Computed values

We ran r2SCAN on HgCsBrCl₂ (P2₁/m) and found that its mean distance from Cl to its nearest neighbour is 2.478 Å.
When PtCs₂IClBr₂ (Pm) is calculated with HSE06, the mean distance from Cl to its nearest neighbour is 2.324 Å and the mean distance from I to its nearest neighbour is 2.598 Å.
When RbCsH₂BrCl₃ (C2) is calculated with HSE06, the mean distance from Cl to its nearest neighbour is 1.505 Å and the mean distance from Br to its nearest neighbour is 1.896 Å.
We ran r²SCAN+rVV10 on Tl2SnF2Br2Cl2 (C2/m) and found that its mean distance from Cl to its nearest neighbour is 2.441 Å and its mean distance from Br to its nearest neighbour is 2.595 Å.
We ran r2SCAN on VCaRbI₂Cl₄ (C2) and found that its mean distance from Cl to its nearest neighbour is 2.373 Å and its mean distance from I to its nearest neighbour is 2.858 Å.
When SnCs₂Br₂Cl₂I₂ (Fmmm) is calculated with HSE06, the mean distance from Cl to its nearest neighbour is 2.467 Å.